formula; system; functional; remark; nuclear quadrupole coupling constant C_Q of ¹⁷O [MHz]; quadrupolar asymmetry
a-InGaZnO4 cooled at a rate of 270 × 10¹² K/s; "O atom (bonded to 2 In and 1 Zn; 3.21 Å from the defect) at an O vacancy (charge +2; the missing O was bonded to 2 In and 1 Ga; nearest metals Ga at 2.1 Å, In at 2.4 Å, In at 2.8 Å, Ga at 3.5 Å and In at 3.8 Å)"; r2SCAN meta-GGA; "such values missed their lab check; a learned potential made the glass; includes a lasting rearrangement of the glass; the sign means little, as η is near 1"; 5.53; 0.94